Calculated properties

Ti3VC2P2 in No. 156 | r2SCAN meta-GGA | formation energy -1.08 eV/atom
PdNiAu2Sn6 in No. 14 | r2SCAN+rVV10 | formation energy -0.17 eV/atom
Co3Pt5 in P4/mmm | MACE-MPA-0 (machine-learned potential) | formation energy -0.10 eV/atom
YSc2Al3N6 in No. 10 | DFT (PBEsol) | formation energy -1.44 eV/atom
CaGeO3 in I4/mcm | r2SCAN meta-GGA | formation energy -2.50 eV/atom [measured: CaGeO3 (triclinic, P-1): formation enthalpy = -1285.3 kJ/mol (298 K)]
Rh2PdAl3 in No. 123 | PET-OMAD-S (machine-learned potential) | formation energy -1.02 eV/atom
Hf2Ti2Cr3N7 in No. 160 | DFT (PBEsol) | formation energy -1.30 eV/atom
Zr4CuAu3AlGa3 in No. 160 | MACE-MPA-0 (machine-learned potential) | formation energy -0.43 eV/atom
Li3ZnAg3 in No. 38 | r2SCAN meta-GGA | formation energy -0.17 eV/atom
ordered Mg0.5Hg0.5Se in No. 33 | PET-MAD-S 1.6+D3(BJ) (machine-learned potential) | formation energy -0.84 eV/atom
Mn3Fe3Co in No. 160 | optPBE-vdW (remark: not the ground state; doubtful: it includes the strain energy of another functional's geometry) | formation energy 0.09 eV/atom
CuSnSb in No. 156 | SevenNet-l3i5 (machine-learned potential) | formation energy 0.07 eV/atom
NaTl2AlF6 in No. 225 | PET-MAD-S 1.6 (machine-learned potential) | formation energy -3.02 eV/atom
MnFePtNi9 in Amm2 | DFT-LDA (remark: doubtful: it includes the strain energy of another functional's geometry) | formation energy 0.00 eV/atom
LaAuZn2Ge in I4mm | DFT (PBEsol) | formation energy -0.60 eV/atom
ordered PbSi0.5Ge3.5 in No. 44 | PET-OMAD-S (machine-learned potential) | formation energy 0.15 eV/atom